First-principles data

An atomically thin sheet of Bi2In2Sb2Te9 in C2/m, no. 12 (2L) was studied in HSE06+D3(BJ), where its calculated band gap equals 0.58 eV.
The (110) surface of ZrCuGa in F-43m (6.3 Å film) was studied in PET-OMAD-S (machine-learned potential), where its surface energy equals 1.89 J/m2.
A neutral Rh vacancy in ScRhAu2 in P4/mmm (32-atom cell) was studied in r2SCAN+SOC, where its density of states within about 0.4 eV of the Fermi level equals 0.340 states/eV per atom.
Ge3Hf3Zr2 in P63/mcm, no. 193 was studied in HSE06, where its density of states within about 0.4 eV of the Fermi level equals 0.375 states/eV per atom.
Within HSE06, a (10-10)-oriented GaMgPt2 surface in P63/mmc, no. 194 (slab thickness = 11.0 Å) (remark: doubtful: it includes the strain energy of another functional's geometry) is found to have a surface energy of 1.62 J/m2.
Within HSE06, Bi2Pb3S6 in P-1, no. 2 is found to have a calculated widest gap near the Fermi level of 1.102 eV and a calculated gap between filled and empty levels of 1.102 eV.
Within DD-r2SCANH, Ga2Al2NP3 in Pm is found to have a calculated widest gap near the Fermi level of 1.669 eV and a calculated gap between filled and empty levels of 1.669 eV.
Cu2GeSSe2 in Cmc21, no. 36 was studied in PBEsol, where its shear modulus (Hill average) equals 30.56 GPa, its Young's modulus (Hill average) equals 80.60 GPa, its Poisson's ratio (Hill average) equals 0.319, its longitudinal speed of sound in a polycrystal equals 4.614 km/s, its transverse speed of sound in a polycrystal equals 2.381 km/s and its elastic Debye temperature equals 292.3 K.